Simulation summary

Calculations on ScAlGa (Cmcm) with rSCAN yield a formation energy of -0.6 eV per atom.
Calculations on KTlPdCl3Br (Pm) with DFT-PBEsol yield a formation energy of -1.1 eV per atom.
With DFT (LDA), we obtain for As3S3O2 (I4/mmm) (remark: doubtful: it includes the strain energy of another functional's geometry) a formation energy of -0.6 eV per atom.
Calculations on Ge2BiSbTe5 (Cm) with MACE-MPA-0 (machine-learned potential) yield a formation energy of -0.1 eV per atom.
With DFT-PBEsol, we obtain for BaHfIrAl (F-43m) a formation energy of 0.1 eV per atom.
Calculations on SbSCl (P3m1) with rVV10 yield a formation energy of -0.7 eV per atom.
With optB88-vdW, we obtain for SrRuIrS6 (P312) (remark: doubtful: it relaxed to a cell whose proportions differ from the given one's by over 8%) a formation energy of -0.8 eV per atom.
With DFT (LDA), we obtain for TiSiO4 (I-4) (remark: doubtful: it includes the strain energy of another functional's geometry) a formation energy of -3.1 eV per atom.
With MACE-MPA-0 (machine-learned potential), we obtain for KRbAl2Si2 (P4mm) a formation energy of -0.1 eV per atom.
Calculations on SnMoS4 (R3m) with DFT (LDA) (remark: doubtful: it includes the strain energy of another functional's geometry) yield a formation energy of -0.5 eV per atom.
Calculations on LaTi2Al4 (I4/mmm) with WC yield a formation energy of -0.4 eV per atom.
In experiments on W2C (phase not stated), the formation enthalpy is -6.3 kcal/mol (298 K, combustion calorimetry). With DFT-HSE06, we obtain for W2C (I4/mcm) a formation energy of 0.4 eV per atom.
With DFT-PBEsol, we obtain for Zr2GeTiO8 (I-4) a formation energy of -3.0 eV per atom.
Calculations on MoAl5 (R-3c) with MS1 yield a formation energy of -0.2 eV per atom.
With DFT-PBEsol, we obtain for Ir4Pd2InGa5 (I4/mmm) a formation energy of -0.4 eV per atom.
With PET-MAD-S 1.6 (machine-learned potential), we obtain for CaMg2PdPt (Cmcm) a formation energy of -0.7 eV per atom.